At the r²SCAN+rVV10 level, Cmcm Hf3AlN(001) on R3m BaTiO3(11-20) (remark: this method failed a lab check: work of separation) shows a work of interfacial separation of 2.66 J/m2.
According to r²SCAN+rVV10, the D03 triiron aluminide (110)/fcc aluminum (110) interface has a work of interfacial separation of 3.20 J/m2, a minimum interfacial distance of 2.45 Å and a contact potential difference Φ(Fe$_{3}$Al) − Φ(Al) of 0.688 eV.
According to r²SCAN+rVV10, P63/mmc Mg(0001) on P63/mmc Co(0001) has a work of interfacial separation of 2.59 J/m2, a minimum interfacial distance of 2.53 Å and a contact potential difference Φ(Mg) − Φ(Co) of -1.19 eV.
According to r²SCAN+rVV10, Pnma CaTiO3(001) on Pnma LaFeO3(100) has a work of interfacial separation of 2.66 J/m2, a minimum interfacial distance of 1.95 Å and an interface dipole barrier of -0.291 eV.
According to r²SCAN+rVV10, Fm-3m Cs2PbCl6(111) on R-3m Sb2Te3(0001) has a work of interfacial separation of 0.221 J/m2, a minimum interfacial distance of 3.75 Å and an interface dipole barrier of 0.638 eV.
According to r²SCAN+rVV10, the orthorhombic zinc silicon nitride (010)/hexagonal aluminum nitride (11$\bar{2}$0) interface, lattice match 2 has a work of interfacial separation of 4.96 J/m2, a minimum interfacial distance of 1.78 Å and an interface dipole barrier of 0.842 eV.
At the r²SCAN+rVV10 level, R-3m Bi2GeTe4(0001) on C2/m As2Te3(001) shows a work of interfacial separation of 0.302 J/m2, a minimum interfacial distance of 3.33 Å and an interface dipole barrier of -0.0517 eV.
At the r²SCAN+rVV10 level, the fcc copper (110)/orthorhombic AlGaN$_{2}$ (100) [wurtzite (11-20)] interface, lattice match 3 (remark: this method failed a lab check: work of separation) shows a work of interfacial separation of 1.90 J/m2.
According to r²SCAN+rVV10, Ga(010) on Ti-ended Ti2SC(0001) (211 MAX structure) has a work of separation (WoS) of 3.57 J/m2, a W$_{adh}$ (upper limit 2 × metal surface energy) of 2.64 J/m2, a wetting angle θ of 0 ° and an interfacial separation of 2.08 Å.
According to r²SCAN+rVV10, an iron (110)/zinc aluminate (001) (spinel structure) stack (remark: this method failed a lab check: a work of adhesion's change between two substrates) has a work of separation (WoS) of 1.19 J/m2, a W$_{adh}$ (upper limit 2 × metal surface energy) of 1.19 J/m2 and a wetting angle θ of 125 °.
According to r²SCAN+rVV10, the orthorhombic ScAlN$_{2}$ (010) [wurtzite (10-10)]/cubic calcium telluride (100) interface has a work of interfacial separation of 0.892 J/m2, a minimum interfacial distance of 2.43 Å and an interface dipole barrier of -1.23 eV.
At the r²SCAN+rVV10 level, the TiSi2-type RuAl$_{2}$ (111)/orthorhombic LiC (101) interface shows a work of interfacial separation of 0.954 J/m2, a minimum interfacial distance of 2.07 Å and an interface dipole barrier of 1.90 eV.
According to r²SCAN+rVV10, the tetragonal tin (101)/tetragonal Ti$_{5}$Se$_{4}$ (110) interface has a work of interfacial separation of 0.869 J/m2, a minimum interfacial distance of 2.84 Å and a contact potential difference Φ(Sn) − Φ(Ti$_{5}$Se$_{4}$) of 0.510 eV.
According to r²SCAN+rVV10, the hexagonal Nb$_{5}$N$_{6}$ (0001)/orthorhombic iron carbide (010) interface has a work of interfacial separation of 2.93 J/m2, a minimum interfacial distance of 2.24 Å and a contact potential difference Φ(Nb$_{5}$N$_{6}$) − Φ(Fe$_{3}$C) of -0.696 eV.
At the r²SCAN+rVV10 level, the tetragonal hafnium oxide (001)/c-BN (100) interface, lattice match 2 shows a work of interfacial separation of 5.19 J/m2, a minimum interfacial distance of 1.52 Å and an interface dipole barrier of -3.12 eV.
According to r²SCAN+rVV10, a strontium (111)/dititanium nitride (111) (anti-rutile structure) stack has a work of separation (WoS) of 1.36 J/m2, a W$_{adh}$ (upper limit 2 × metal surface energy) of 0.859 J/m2, a wetting angle θ of 0 ° and an interfacial separation of 2.67 Å.